Simulation summary

rev-vdW-DF2 gives the reaction Rh(C2H4)2(acac)* → Rh(C2H4)(acac)* + C2H4* on Rh(211) precovered with 11.2 B per nm² (1.78 nm² cell, acac: acetylacetonate) (remark: DFT didn't follow the whole path) a Rh–C distance in the transition state, breaking bond of 2.10 Å, an absolute value of the transition-state imaginary frequency, frozen slab of 22 cm^-1, a net Bader charge of the adsorbate at the transition state of -0.56 e and a zero-point energy contribution to the forward activation barrier of -0.02 eV.